{"formula": "NbVO₅", "sg": "Cm", "xc": "DFT (PBEsol)", "theoretical lowest direct bandgap [eV]": 1.915}
{"formula": "rhombohedral gallium fluoride", "xc": "TASK", "theoretical lowest direct bandgap [eV]": 7.390, "experiment": "band gap 9.8 eV"}
{"formula": "GeSi₂O₆", "sg": "C222", "case": "uniaxial strain ε = +1.5% along [001]", "xc": "HSE06@PBE", "theoretical lowest direct bandgap [eV]": 6.708}
{"formula": "cubic perovskite cesium tin fluoride", "xc": "HSE06 hybrid DFT", "theoretical lowest direct bandgap [eV]": 2.211}